HISS run on V_O near the m-HfO2(001)/a-SiO2 interface, depth 3.5 Å into m-HfO2 measured from interface 2, 3 Hf neighbours (remark: one site in one model; the defect moves or rebonds away from this site; a nearby site is lower; a lower state of another sort isn't counted; the same calculation in HSE06 missed its lab check) finished: ε(+2/+1) − E_VBM (monoclinic HfO2) = 4.68 eV